Calculated properties

We ran DFT-r2SCAN on V2W (P-3m1, trigonal) and found that its density is 11.18 g/cm³, its energy above competing phases is -1 meV/atom, its cohesive energy is 5.82 eV/atom and its states at Fermi level is 1.12 per eV per atom.

We ran DFT-HSE06 on a neutral O vacancy in normal spinel MgAl2O4 (O-rich) and found that its defect formation energy is 6.91 eV.

When Cs2SnO3 (Cmcm, orthorhombic) is calculated with DFT-HSE06, the theoretical band gap is 4.22 eV.

We ran DD-r2SCANH with spin-orbit coupling on GaBF4 (Pnma, orthorhombic) and found that its theoretical band gap is 8.29 eV.

We ran DFT-r2SCAN on CaLu2HfSe6 (C2/m, monoclinic) and found that its energy of formation is -1.98 eV/atom.

We ran r2SCAN+rVV10 on Nb4SiSe8 (P63mc, hexagonal) and found that its net moment is 0.00 μB/atom.

We ran DFT-r2SCAN on LiBC7 (Pmmm, orthorhombic) and found that its energy of formation is -0.10 eV/atom.

When Mn2CoNiGe2 (P21/m, monoclinic) is calculated with DFT-r2SCAN, the bulk modulus is 120 GPa.

When Ti29N31 (P-1, triclinic) is calculated with DFT-r2SCAN, the shear modulus is 196 GPa and the Young's modulus is 478 GPa.

When a (132)-oriented LaY2IrN surface (Cmcm, orthorhombic) is calculated with DFT-r2SCAN, the surface energy is 0.91 J/m2.

When α-quartz GeO2 (P3121, trigonal) is calculated with DFT-HSE06, the theoretical least direct gap is 5.52 eV. In experiments on GeO2 (P3121), the band gap is 6.6 eV (hexagonal, quartz type).

When Cs2Ti3O6 (P-1, triclinic) is calculated with DFT-r2SCAN, the density is 3.49 g/cm³, the energy above competing phases is 42 meV/atom, the cohesive energy is 5.79 eV/atom and the states at Fermi level is 0.14 per eV per atom.